compound	case	functional	remark	energy change from the stoichiometric interface (relative to N2 at 0 K, uncorrected) [eV per N removed]
shorted metal/AlN/metal structure ((0001)-oriented wurtzite film, Ru(0001) electrodes)	8 cation planes thick, hcp Ru strained to fit the film, abrupt single-domain model, with 1/3 N removed for each outermost cation at its top interface, polarized toward the top interface	RPBE on r²SCAN+rVV10 geometries	not checked against measurements; includes any change in the interface's reconstruction	2.74